Calculated properties

Q: What does DFT-LDA give for ZrAl (P4/mmm)?
A: The density of states within about 0.2 eV of the Fermi energy is 0.741 states/eV per atom and the ⟨vF⟩ is 4.983 10⁵ m/s.

Task: estimate the mBEEF result for CoPt8 (I4/mmm).
Answer: density of states within about 0.2 eV of the Fermi energy 1.040 states/eV per atom, spin polarization near EF -13.52 % and largest local spin magnetic moment μ_spin 2.329 μB

Task: estimate the r²SCAN result for TaPd5 (Cmmm).
Answer: density of states within about 0.2 eV of the Fermi energy 0.480 states/eV per atom

Task: estimate the HISS+SOC result for Mg2LaZn2 (I4/mmm).
Answer: density of states within about 0.2 eV of the Fermi energy 0.594 states/eV per atom

Q: What does HSE give for BaHfSb2 (R-3m) (at the lattice parameters of BaHfAs2)?
A: The density of states within about 0.2 eV of the Fermi energy is 0.165 states/eV per atom and the ⟨vF⟩ is 7.990 10⁵ m/s.

Task: estimate the HSE12s result for Sc2CuAl3 (Cm) (on the lattice of Y2CuAl3).
Answer: density of states within about 0.2 eV of the Fermi energy 0.577 states/eV per atom

Q: What does r²SCAN give for ZrAgCu4 (F-43m)?
A: The density of states within about 0.2 eV of the Fermi energy is 0.525 states/eV per atom.

Task: estimate the rVV10 result for Ag3Al5 (Fmm2) (remark: doubtful).
Answer: density of states within about 0.2 eV of the Fermi energy 0.356 states/eV per atom

Q: What does HSE give for Y2NiMg (P4/mmm) (at the lattice parameters of Y2NiZn)?
A: The density of states within about 0.2 eV of the Fermi energy is 0.453 states/eV per atom.

Q: What does TASK give for NbS2 (R-3m)?
A: The density of states within about 0.2 eV of the Fermi energy is 0.585 states/eV per atom and the ⟨vF⟩ is 4.656 10⁵ m/s.

Task: estimate the r²SCAN result for CaCdCu (P4/nmm).
Answer: density of states within about 0.2 eV of the Fermi energy 0.498 states/eV per atom, ħω_p (directional average) 5.676 eV, basal-plane Drude plasma energy ħω_p 6.407 eV, c-axis unscreened plasma energy 3.816 eV, ρ0λ averaged over transport directions 11.84 10⁻¹⁶ Ω m² and product of resistivity and electron mean free path in the ab plane 9.408 10⁻¹⁶ Ω m²

Task: estimate the r²SCAN result for Ti2NbPt (Fm-3m).
Answer: density of states within about 0.2 eV of the Fermi energy 1.023 states/eV per atom, ⟨vF⟩ 2.797 10⁵ m/s, ħω_p (directional average) 4.497 eV and ρ0λ averaged over transport directions 9.487 10⁻¹⁶ Ω m²

Q: What does HSE give for BeCdSn2Bi4 (I-4)?
A: The density of states within about 0.2 eV of the Fermi energy is 0.033 states/eV per atom.

Task: estimate the MS-PBEl result for ZrSn6 (Fm-3m) (at the lattice parameters of ZrIn6) (remark: doubtful: the k-mesh, or the interpolation on it, may be too coarse).
Answer: density of states within about 0.2 eV of the Fermi energy 0.642 states/eV per atom

Task: estimate the r²SCAN result for ZrAgZn4 (F-43m).
Answer: density of states within about 0.2 eV of the Fermi energy 0.636 states/eV per atom

Q: What does optB88-vdW give for Ca4TeSI2 (P2/m) (at the lattice parameters of Ba4TeSI2)?
A: The density of states within about 0.2 eV of the Fermi energy is 0.594 states/eV per atom.